When CaFe(CO3)2 (space group P-1) is calculated with r2SCAN+U, the G is 35 GPa and the elastic modulus (E) is 94 GPa.